{"formula": "TiMoCu", "sg": "P4/nmm", "xc": "MACE-MPA-0 (machine-learned potential)", "min. optical phonon freq. at Γ (imag. as negative) [cm⁻¹]": 96.12}
{"formula": "Ag₅F₄Br", "sg": "I4/m", "xc": "PET-MAD-S 1.6 (machine-learned potential)", "min. optical phonon freq. at Γ (imag. as negative) [cm⁻¹]": -41.14}
{"formula": "Ti₃Mo₂Zn", "sg": "P4/mmm", "xc": "GGA-PBEsol", "min. optical phonon freq. at Γ (imag. as negative) [cm⁻¹]": 79.58}
{"formula": "Mn₅Fe₂Ni₃", "sg": "Cmmm", "xc": "SevenNet-0 (machine-learned potential)", "min. optical phonon freq. at Γ (imag. as negative) [cm⁻¹]": 40.14}
{"formula": "Fr₂SnI₄", "sg": "I4/mmm", "xc": "PET-MAD-S 1.6+D3(BJ) (machine-learned potential)", "min. optical phonon freq. at Γ (imag. as negative) [cm⁻¹]": 24.71}
{"formula": "Ti2PdN", "sg": "R-3m", "xc": "GGA-PBEsol", "min. optical phonon freq. at Γ (imag. as negative) [cm⁻¹]": 100.5}
{"formula": "Mg₄Sn₃", "sg": "Immm", "xc": "GGA-PBEsol", "min. optical phonon freq. at Γ (imag. as negative) [cm⁻¹]": 40.09}
{"formula": "HfW₂RuO₈", "sg": "Cmm2", "xc": "GGA-PBEsol", "min. optical phonon freq. at Γ (imag. as negative) [cm⁻¹]": 119.9}
{"formula": "Nb₂Au₃", "sg": "I4/mmm", "xc": "r²SCAN", "min. optical phonon freq. at Γ (imag. as negative) [cm⁻¹]": 57.79}
{"formula": "CaPt2AlSi", "sg": "P4/nmm", "xc": "PET-OMat-S (machine-learned potential)", "min. optical phonon freq. at Γ (imag. as negative) [cm⁻¹]": 54.52}
{"formula": "MgPd6Ag5", "sg": "Cmmm", "xc": "GGA-PBEsol", "min. optical phonon freq. at Γ (imag. as negative) [cm⁻¹]": 97.26}
{"formula": "Co₂Pd₃", "sg": "R3̄m", "xc": "SevenNet-l3i5 (machine-learned potential)", "min. optical phonon freq. at Γ (imag. as negative) [cm⁻¹]": 58.15}